Fe11Si4V (space group R-3m, rhombohedral)
functional: r2SCAN
V 3d partial density of states at the Fermi level per eV per V atom: 0.32
Fe 3d partial density of states at the Fermi level per eV per Fe atom: 0.66
Si 3p partial density of states at the Fermi level per eV per Si atom: 0.19

ScTaCo4 (space group F-43m)
functional: r2SCAN
mean combined spin moment of each Co atom and the polarization it induces: 1.06 Bohr magnetons

P2N7H12Br (space group P-1)
functional: r2SCAN+rVV10
E_f: -0.49 eV/atom

Ca3Zn (space group Pnma, orthorhombic)
functional: r2SCAN
mean atomic volume: 34.4 Å3/atom